Relaxed structures from a DFT study of the Cd vacancy at the Te core of the 30° Shockley partial in CdTe (F-43m)

They can include metastable forms and reference structures, such as a clean host or a free molecule. Learned potentials proposed many of the starting structures, and made any amorphous part.

The defect in the dipole's cell (Cd287Te288, charge +3, net moment 0.7 μB), relaxed in r2SCAN:
575
Lattice="24.8616 -22.7179 1.0841 23.4425 22.7179 -1.3517 0 0 18.5481" pbc="T T T"
Cd 33.163 11.84 -0.651
Cd 17.104 11.761 -0.561
Te 17.143 14.619 -0.553
Te 27.863 7.073 -0.457
Cd 22.472 7.981 -0.459
Cd 30.521 8.043 -0.526
Te 22.484 10.827 -0.492
Te 30.505 10.875 -0.54
Cd 25.159 11.789 -0.486
Te 25.204 14.633 -0.453
Cd 19.836 15.551 -0.467
Cd 27.877 15.601 -0.493
Cd 27.921 4.238 -0.366
Te 19.91 18.402 -0.377
Te 27.972 18.442 -0.397
Cd 22.604 19.363 -0.351
Cd 25.424 0.452 -0.146
Cd 33.482 0.516 -0.147
Cd 22.999 -3.316 0.061
Cd 31.111 -3.343 0.093
Te 20.321 -4.244 0.17
Te 36.638 -4.204 0.193
Cd 36.617 -7.087 0.306
Te 17.737 -7.985 0.418
Cd 15.003 -3.385 0.428
Te 14.526 -0.588 0.406
Cd 12.402 -7.18 0.638
Cd 39.349 -3.386 0.609
Te 9.72 -8.051 0.767
Te 12.389 -4.37 0.858
Cd 7.214 -3.334 0.868
Te 39.607 -0.509 0.929
Te 47.627 -0.509 0.878
Cd 44.971 0.454 0.934
Te 7.37 -0.49 1.181
Cd 4.69 0.48 1.153
Te 4.914 3.317 1.319
Cd 7.618 4.254 1.345
Cd 39.957 4.366 1.334
Te 7.671 7.102 1.423
Te 39.93 7.171 1.421
Te 13.02 3.063 1.538
Cd 10.374 8.015 1.486
Cd 37.24 0.754 1.565
Te 37.253 3.51 1.64
Cd 34.529 8.118 1.637
Cd 13.081 11.805 1.618
Cd 15.604 4.134 1.724
Te 15.745 6.999 1.707
Te 34.529 10.936 1.659
Te 31.888 7.111 1.786
Cd 18.428 7.954 1.803
Te 18.447 10.809 1.762
Te 26.5 10.847 1.833
Cd 21.13 11.76 1.823
Cd 29.166 11.824 1.785
Te 21.176 14.609 1.849
Te 29.202 14.663 1.827
Te 21.18 3.259 1.911
Cd 31.922 4.286 1.864
Te 23.828 7.042 1.866
Cd 26.5 8.007 1.859
Cd 23.857 15.569 1.866
Cd 26.623 19.385 1.927
Te 29.29 3.288 1.953
Cd 23.869 4.2 1.956
Te 23.94 18.413 1.956
Te 26.845 -0.502 2.147
Cd 21.239 0.424 2.13
Cd 29.499 0.463 2.149
Te 18.505 -0.487 2.176
Te 34.868 -0.501 2.182
Cd 24.414 -18.457 2.449
Te 24.382 -4.268 2.365
Te 32.507 -4.259 2.423
Cd 27.055 -3.333 2.355
Te 21.734 -19.435 2.525
Te 24.484 -15.622 2.535
Cd 27.164 -14.664 2.496
Te 27.191 -11.823 2.521
Cd 29.872 -10.879 2.523
Te 21.796 -8.047 2.545
Te 29.865 -8.033 2.481
Cd 24.469 -7.104 2.48
Cd 32.551 -7.117 2.526
Cd 35.2 -3.368 2.474
Cd 18.966 -3.287 2.479
Cd 19.179 -14.639 2.631
Te 35.254 -11.845 2.585
Cd 21.837 -10.88 2.577
Te 37.962 -8.044 2.642
Te 19.157 -11.817 2.67
Cd 40.663 -7.154 2.845
Cd 16.398 -7.056 2.763
Te 16.307 -4.214 2.816
Cd 13.777 -10.887 2.878
Te 40.72 -4.29 2.928
Te 13.755 -8.062 2.955
Cd 43.436 -3.373 3.025
Cd 8.427 -7.071 3.102
Cd 11.13 -3.12 3.149
Te 11.49 -0.335 3.145
Te 8.5 -4.235 3.217
Te 43.617 -0.525 3.242
Cd 41.001 0.503 3.254
Te 3.312 -0.489 3.43
Cd 0.65 0.473 3.471
Cd 8.855 0.501 3.489
Te 41.193 3.308 3.634
Te 8.957 3.352 3.675
Cd 11.696 4.274 3.685
Te 11.697 7.111 3.839
Cd 38.588 8.089 3.757
Te 35.896 7.205 3.944
Cd 35.854 4.405 3.972
Cd 14.404 7.983 4.009
Te 14.42 10.844 3.951
Cd 33.171 11.844 3.988
Te 17.107 3.2 4.097
Te 19.785 7.019 4.135
Cd 30.527 8.044 4.107
Te 22.473 10.82 4.145
Te 30.512 10.875 4.095
Cd 17.109 11.769 4.074
Te 17.145 14.625 4.083
Cd 27.855 15.597 4.148
Te 33.278 3.319 4.188
Cd 19.798 4.173 4.22
Te 27.869 7.074 4.175
Cd 22.467 7.975 4.179
Cd 25.148 11.783 4.151
Te 25.184 14.626 4.185
Cd 19.839 15.553 4.167
Te 25.273 3.282 4.273
Cd 27.934 4.242 4.263
Te 19.91 18.403 4.257
Te 27.923 18.437 4.25
Cd 22.603 19.365 4.278
Te 22.8 -0.498 4.385
Cd 25.47 0.454 4.432
Te 30.864 -0.507 4.479
Cd 33.479 0.513 4.486
Cd 28.422 -18.446 4.72
Te 20.38 -4.289 4.738
Te 28.429 -4.264 4.681
Cd 23.038 -3.318 4.677
Cd 31.109 -3.344 4.724
Cd 17.514 0.461 4.706
Te 25.735 -19.413 4.761
Cd 20.439 -18.454 4.849
Te 28.501 -15.606 4.81
Cd 31.189 -14.657 4.819
Te 31.222 -11.81 4.844
Cd 25.846 -10.884 4.838
Te 25.822 -8.044 4.798
Cd 28.5 -7.107 4.792
Te 36.637 -4.202 4.831
Te 20.481 -15.626 4.939
Cd 23.16 -14.668 4.858
Te 23.168 -11.833 4.89
Cd 33.915 -10.887 4.899
Te 33.927 -8.025 4.856
Cd 20.456 -7.123 4.869
Cd 36.615 -7.084 4.945
Cd 17.818 -10.922 5.002
Te 17.796 -8.097 4.998
Te 15.127 -11.811 5.181
Cd 39.35 -3.385 5.248
Cd 12.402 -7.124 5.269
Cd 15.052 -3.456 5.268
Te 9.731 -8.046 5.411
Te 12.375 -4.292 5.413
Cd 7.144 -3.29 5.527
Te 47.619 -0.508 5.515
Te 39.609 -0.508 5.568
Cd 44.964 0.456 5.572
Te 7.303 -0.45 5.681
Cd 4.644 0.509 5.741
Cd 12.346 0.501 5.665
Te 4.879 3.337 5.964
Cd 7.577 4.289 5.966
Cd 39.958 4.355 5.972
Te 14.999 -0.648 6.083
Te 12.963 3.276 6.079
Te 7.651 7.13 6.067
Te 39.934 7.159 6.059
Cd 37.239 0.749 6.203
Cd 10.35 8.036 6.159
Te 37.252 3.506 6.278
Te 15.732 6.979 6.342
Cd 34.53 8.108 6.274
Te 34.524 10.925 6.298
Cd 13.08 11.81 6.259
Cd 15.701 4.106 6.376
Te 31.888 7.109 6.423
Cd 18.412 7.951 6.441
Te 18.442 10.806 6.398
Cd 29.171 11.816 6.42
Te 21.261 3.285 6.536
Cd 31.926 4.285 6.5
Te 23.852 7.073 6.502
Cd 26.524 8.022 6.494
Te 26.503 10.857 6.469
Cd 21.124 11.758 6.46
Te 21.168 14.608 6.487
Te 29.182 14.651 6.464
Cd 23.847 15.569 6.505
Te 29.295 3.29 6.587
Cd 23.933 4.242 6.587
Te 23.918 18.414 6.598
Cd 26.591 19.398 6.57
Te 19.045 -0.566 6.845
Te 26.848 -0.491 6.768
Te 34.862 -0.5 6.818
Cd 21.665 0.485 6.773
Cd 29.504 0.463 6.778
Te 24.399 -4.267 6.993
Cd 27.068 -3.321 6.988
Cd 24.408 -18.453 7.082
Cd 27.16 -14.659 7.128
Te 29.859 -8.028 7.119
Cd 24.478 -7.105 7.115
Te 32.5 -4.253 7.061
Cd 19.118 -3.398 7.103
Cd 35.195 -3.366 7.111
Te 21.728 -19.432 7.162
Te 24.48 -15.618 7.173
Te 27.185 -11.817 7.159
Te 35.249 -11.827 7.235
Cd 21.84 -10.888 7.215
Cd 29.868 -10.875 7.157
Te 21.807 -8.055 7.183
Cd 32.546 -7.112 7.163
Cd 19.187 -14.659 7.273
Te 19.165 -11.839 7.317
Te 37.962 -8.039 7.28
Cd 16.471 -7.325 7.37
Te 16.532 -4.506 7.39
Cd 13.763 -10.89 7.507
Cd 40.664 -7.152 7.483
Te 13.752 -8.065 7.573
Te 40.723 -4.287 7.566
Cd 8.401 -7.097 7.738
Cd 43.441 -3.373 7.664
Te 8.431 -4.266 7.848
Cd 11.099 -3.322 7.761
Te 43.62 -0.524 7.885
Cd 41.003 0.502 7.896
Te 11.11 -0.487 8.001
Te 3.312 -0.477 8.055
Cd 0.648 0.472 8.108
Cd 8.489 0.543 8.061
Te 8.899 3.348 8.305
Te 41.195 3.308 8.276
Cd 11.637 4.222 8.393
Cd 38.587 8.085 8.389
Te 11.688 7.07 8.483
Cd 35.854 4.403 8.611
Te 35.896 7.202 8.584
Cd 14.394 7.968 8.643
Te 14.416 10.831 8.586
Cd 33.184 11.859 8.628
Te 17.21 3.23 8.709
Cd 30.543 8.056 8.748
Te 30.524 10.887 8.733
Cd 17.104 11.766 8.71
Te 17.144 14.622 8.72
Te 33.276 3.32 8.828
Cd 19.888 4.218 8.841
Te 19.81 7.054 8.765
Te 27.885 7.09 8.814
Cd 22.491 8 8.817
Te 22.481 10.841 8.783
Cd 25.157 11.793 8.79
Te 25.182 14.634 8.823
Cd 19.837 15.553 8.807
Cd 27.852 15.598 8.789
Te 15.113 -0.689 8.914
Te 25.304 3.298 8.914
Cd 27.96 4.26 8.903
Te 19.91 18.403 8.899
Te 27.904 18.437 8.885
Cd 22.603 19.367 8.929
Te 22.937 -0.496 9.117
Te 30.855 -0.502 9.122
Cd 17.748 0.472 9.123
Cd 25.584 0.476 9.114
Cd 33.473 0.513 9.124
Te 28.424 -4.257 9.325
Cd 23.1 -3.326 9.33
Te 25.715 -19.411 9.401
Cd 28.394 -18.432 9.363
Te 25.817 -8.036 9.445
Cd 28.496 -7.101 9.432
Te 20.452 -4.31 9.425
Cd 31.106 -3.339 9.366
Cd 20.441 -18.453 9.493
Te 28.487 -15.594 9.452
Cd 23.16 -14.664 9.501
Cd 31.17 -14.639 9.464
Te 23.165 -11.827 9.538
Te 31.215 -11.795 9.484
Cd 25.844 -10.878 9.48
Cd 33.907 -10.871 9.545
Te 33.923 -8.012 9.495
Cd 20.484 -7.141 9.52
Te 36.635 -4.196 9.468
Te 20.481 -15.624 9.591
Cd 36.613 -7.078 9.581
Cd 15.156 -3.512 9.64
Cd 17.835 -10.968 9.668
Te 17.838 -8.149 9.686
Te 15.129 -11.816 9.805
Cd 12.432 -7.106 9.914
Cd 39.35 -3.383 9.884
Te 9.755 -8.031 10.037
Te 12.455 -4.275 10.035
Cd 7.124 -3.301 10.177
Te 39.608 -0.507 10.208
Te 47.63 -0.506 10.164
Cd 44.974 0.457 10.214
Cd 12.565 0.46 10.26
Te 7.228 -0.462 10.377
Cd 4.581 0.514 10.403
Te 4.861 3.34 10.6
Cd 7.549 4.304 10.609
Cd 39.957 4.361 10.61
Te 13.066 3.228 10.685
Te 7.646 7.14 10.702
Te 39.932 7.166 10.697
Cd 37.236 0.75 10.844
Cd 10.351 8.036 10.793
Te 37.252 3.507 10.918
Cd 34.534 8.12 10.913
Te 34.533 10.937 10.938
Cd 13.08 11.812 10.89
Cd 15.808 4.111 11.008
Te 15.749 6.981 10.966
Te 18.447 10.816 11.034
Cd 31.931 4.293 11.143
Te 23.863 7.081 11.139
Te 31.894 7.117 11.066
Cd 18.426 7.962 11.074
Cd 26.534 8.032 11.132
Te 26.513 10.867 11.106
Cd 21.13 11.767 11.101
Cd 29.18 11.829 11.056
Te 21.174 14.616 11.127
Te 29.2 14.665 11.098
Cd 23.854 15.574 11.15
Te 21.278 3.298 11.176
Te 29.3 3.297 11.234
Cd 23.949 4.248 11.222
Te 23.933 18.418 11.244
Cd 26.613 19.393 11.226
Cd 21.61 0.485 11.413
Cd 29.526 0.472 11.442
Te 18.98 -0.517 11.452
Te 26.873 -0.486 11.468
Te 34.858 -0.498 11.458
Cd 27.077 -3.32 11.645
Cd 24.406 -18.45 11.73
Te 24.407 -4.261 11.676
Te 32.498 -4.251 11.701
Cd 35.193 -3.364 11.749
Cd 19.089 -3.347 11.71
Te 21.728 -19.431 11.807
Te 24.478 -15.614 11.818
Cd 27.158 -14.655 11.779
Te 27.183 -11.814 11.802
Cd 29.865 -10.871 11.804
Te 29.857 -8.023 11.76
Cd 24.479 -7.099 11.77
Cd 32.545 -7.111 11.808
Cd 19.186 -14.656 11.928
Te 35.25 -11.829 11.869
Cd 21.84 -10.881 11.867
Te 21.808 -8.048 11.856
Te 37.962 -8.039 11.914
Te 19.167 -11.836 11.999
Cd 16.478 -7.204 11.983
Te 16.48 -4.388 11.952
Cd 13.779 -10.892 12.134
Cd 40.664 -7.152 12.12
Te 13.786 -8.069 12.195
Te 40.721 -4.287 12.202
Cd 43.437 -3.372 12.302
Cd 8.424 -7.087 12.364
Cd 11.125 -3.269 12.365
Te 8.466 -4.252 12.471
Te 43.622 -0.524 12.523
Cd 41.006 0.506 12.532
Te 11.231 -0.45 12.604
Cd 8.614 0.568 12.631
Te 3.313 -0.482 12.735
Cd 0.647 0.472 12.768
Te 41.194 3.312 12.914
Te 8.934 3.37 12.915
Cd 11.688 4.193 12.998
Cd 38.592 8.102 13.028
Te 15.045 -0.666 13.108
Te 11.709 7.049 13.096
Cd 35.856 4.412 13.249
Te 35.901 7.211 13.221
Te 14.419 10.837 13.216
Cd 14.404 7.976 13.265
Cd 17.107 11.768 13.347
Cd 33.181 11.868 13.267
Te 17.219 3.247 13.362
Te 19.816 7.064 13.4
Cd 30.538 8.059 13.388
Te 22.492 10.849 13.421
Te 30.524 10.891 13.371
Cd 25.168 11.802 13.428
Te 17.145 14.625 13.357
Cd 19.838 15.554 13.446
Cd 27.877 15.607 13.431
Te 33.28 3.323 13.469
Cd 19.886 4.226 13.473
Cd 27.946 4.255 13.546
Te 27.881 7.088 13.455
Cd 22.497 8.008 13.452
Te 25.204 14.645 13.462
Te 19.91 18.404 13.536
Te 27.961 18.451 13.533
Te 25.287 3.296 13.563
Cd 22.604 19.364 13.567
Cd 17.526 0.428 13.714
Te 22.843 -0.48 13.794
Te 30.864 -0.5 13.781
Cd 25.506 0.47 13.772
Cd 33.482 0.517 13.772
Te 25.725 -19.412 14.043
Cd 28.406 -18.439 14.017
Te 28.429 -4.257 13.979
Cd 23.044 -3.311 13.981
Cd 31.11 -3.337 14.01
Cd 20.44 -18.451 14.137
Te 28.494 -15.601 14.095
Cd 23.158 -14.66 14.145
Cd 31.178 -14.647 14.112
Te 31.221 -11.803 14.123
Cd 25.843 -10.877 14.125
Te 25.819 -8.036 14.094
Te 33.927 -8.026 14.133
Cd 28.497 -7.102 14.078
Te 20.379 -4.261 14.076
Te 36.635 -4.201 14.103
Te 20.481 -15.621 14.243
Te 23.165 -11.824 14.187
Cd 33.917 -10.888 14.191
Cd 20.452 -7.095 14.167
Cd 36.615 -7.084 14.218
Cd 15.101 -3.25 14.202
Cd 17.814 -10.88 14.315
Te 17.787 -8.053 14.34
Te 15.129 -11.797 14.448
Cd 12.443 -7.132 14.521
Cd 39.348 -3.385 14.52
Te 12.488 -4.308 14.6
Te 9.758 -8.021 14.673
Cd 13.079 0.42 14.744
Cd 7.2 -3.334 14.846
Te 39.608 -0.508 14.841
Te 47.628 -0.51 14.812
Cd 44.971 0.452 14.855
Te 7.369 -0.466 14.988
Cd 4.677 0.488 15.04
Te 4.907 3.323 15.238
Cd 39.96 4.371 15.248
Te 13.071 3.238 15.311
Cd 7.6 4.29 15.25
Te 7.667 7.124 15.343
Te 39.933 7.177 15.336
Cd 10.387 7.986 15.432
Cd 37.244 0.759 15.481
Cd 34.532 8.121 15.549
Cd 13.08 11.799 15.528
Te 37.256 3.515 15.554
Cd 15.765 4.173 15.61
Te 15.75 7.029 15.604
Te 34.534 10.939 15.573
Te 31.891 7.114 15.703
Cd 18.435 7.973 15.711
Te 18.453 10.825 15.672
Te 26.525 10.874 15.743
Cd 21.136 11.77 15.739
Cd 29.192 11.859 15.692
Te 29.249 14.701 15.734
Te 21.231 3.293 15.828
Cd 31.922 4.289 15.78
Te 23.853 7.073 15.777
Cd 26.524 8.035 15.769
Te 21.181 14.619 15.763
Cd 23.862 15.575 15.785
Te 29.289 3.292 15.874
Cd 23.91 4.235 15.867
Te 23.944 18.42 15.876
Cd 26.622 19.396 15.857
Te 18.759 -0.502 16.101
Te 26.831 -0.489 16.111
Te 34.873 -0.498 16.097
Cd 21.435 0.473 16.077
Cd 29.49 0.466 16.081
Te 24.378 -4.256 16.312
Te 32.507 -4.254 16.338
Cd 27.053 -3.322 16.284
Te 21.733 -19.437 16.443
Cd 24.41 -18.456 16.369
Cd 27.162 -14.66 16.417
Te 27.19 -11.82 16.437
Cd 29.871 -10.878 16.441
Te 29.866 -8.032 16.396
Cd 24.463 -7.094 16.408
Cd 32.55 -7.112 16.44
Cd 35.201 -3.365 16.387
Cd 18.997 -3.329 16.375
Te 24.483 -15.621 16.453
Te 35.26 -11.868 16.508
Cd 21.829 -10.859 16.503
Te 21.785 -8.025 16.493
Cd 19.178 -14.619 16.563
Te 19.15 -11.794 16.632
Te 37.962 -8.049 16.551
Cd 16.415 -7.059 16.629
Te 16.323 -4.225 16.592
Cd 13.777 -10.871 16.776
Te 13.761 -8.046 16.845
Cd 40.662 -7.157 16.758
Te 40.719 -4.292 16.838
Cd 43.434 -3.376 16.939
Cd 8.475 -6.999 17.002
Cd 11.431 -3.268 17.017
Te 8.657 -4.155 17.11
Te 43.614 -0.527 17.158
Cd 41 0.506 17.167
Te 12.247 -0.497 17.315
Te 3.357 -0.479 17.362
Cd 0.684 0.468 17.395
Cd 8.227 0.697 17.382
Te 41.194 3.312 17.548
Te 9.014 3.352 17.555
Te 11.717 6.983 17.749
Cd 38.592 8.111 17.665
Cd 11.849 4.097 17.76
Cd 35.855 4.416 17.884
Te 35.902 7.215 17.857
Cd 14.391 7.964 17.924
Te 14.415 10.828 17.86
Te 17.098 3.253 18.001
Te 19.791 7.028 18.039
Te 33.28 3.323 18.102
Cd 19.797 4.179 18.119
Cd 17.138 0.418 18.228
Te 25.258 3.281 18.2
Te 22.743 -0.488 18.426
Te 30.867 -0.506 18.401
Cd 28.425 -18.451 18.645
Te 28.432 -4.266 18.601
Te 25.74 -19.415 18.675
Te 28.503 -15.611 18.726
Cd 31.187 -14.658 18.748
Te 25.824 -8.043 18.717
Cd 28.501 -7.108 18.707
Cd 20.439 -18.453 18.766
Cd 23.161 -14.663 18.774
Te 23.169 -11.829 18.805
Te 31.225 -11.812 18.758
Cd 25.847 -10.882 18.755
Cd 33.917 -10.886 18.809
Te 33.929 -8.027 18.765
Cd 20.422 -7.082 18.805
Te 20.483 -15.624 18.859
Cd 17.793 -10.82 18.942
Te 15.125 -11.786 19.087
